DFT results

Calculations on MoOCl4 on clean Ta-terminated θ-TaN(0001) (coverage 1.12 per nm², reacted: split into MoCl2 (on Ta), O (on Ta) and 2 × Cl (on Ta), 1 Mo-O and 2 Mo-Cl bonds opened) with rev-vdW-DF2 (remark: the surface is metastable, as it has a lower form) yield a d_min(Mo_ads-Ta_surf) of 2.48 angstrom.